Computed values

compound & space group & system & functional & remark & result \\
\hline
HfSiO4 & I41/amd & vanadium (V, which isn't a vacancy) on Hf's site, charge -1, spin 1, about Cs symmetry & PBEsol on HSE06 geometries & - & net spin magnetization summed over all Hf sites 0.01 electrons; net spin magnetization summed over all O sites 0.11 electrons; net spin magnetization summed over all Si sites 0.01 electrons; net spin magnetization summed over all V sites 1.86 electrons \\
gaseous MoBr5 & - & name: molybdenum pentabromide & G0W0@ωB97X-D3(BJ)//ωB97X-D3(BJ) & not checked against measurements & BE of occupied level 1 (levels counted from the highest, degeneracies grouped) 9.1 eV; BE of occupied level 2 (levels counted from the highest, degeneracies grouped) 9.4 eV; BE of occupied level 3 (levels counted from the highest, degeneracies grouped) 9.6 eV; BE of occupied level 4 (levels counted from the highest, degeneracies grouped) 10.2 eV; BE of occupied level 5 (levels counted from the highest, degeneracies grouped) 10.4 eV; BE of occupied level 6 (levels counted from the highest, degeneracies grouped) 10.8 eV \\